Simulation summary

1. SnSrTe2 (space group R-3m): r²SCAN with spin–orbit coupling spin-splitting energy ΔE (VB) 0.00 meV, linear spin-splitting coefficient for holes 0.00 eV Å, spin-splitting energy ΔE (CB) 0.00 meV, conduction-band spin-splitting coefficient α 0.00 eV Å
2. C9H21AuBr5P (space group Cc): r²SCAN+rVV10 principal EFG component Vzz at the P site 4.11 ×10²¹ V/m², EFG asymmetry parameter η at the P site 0.08